Compound & Symmetry & Case & Functional & Density of states within about 0.4 eV of the Fermi level [states/eV per atom] \\
\hline
Ca$_{2}$Au$_{3}$InGa$_{4}$ & P$\bar{4}$m2 & cadmium substituting for gallium (site 1 of 3), 12.5% Cd & TM & 0.417 \\
Si2CGe & Pmc21 & neutral Si vacancy (site 2 of 4), 32-atom cell & HSE12s & 0.123 \\
CaLaPd$_{5}$P$_{2}$ & P4/mmm & strontium substituting for calcium, 1 in 4 & DFT (PBEsol) & 0.258 \\
Ca4MgAu & F-43m & Ag substituting for Mg, 1 in 4 & r2SCAN+SOC & 0.828 \\